[DFT-PBEsol] LaSc2In2N5 (space group C2/m): calculated bandgap = 1.33 eV